Simulation summary

TeSe2 [P-3m1] by HSE06+D3(BJ) (remark: doubtful: the gap is so narrow that the bands may be crossed or inverted) -> calculated lowest direct bandgap 0.093 eV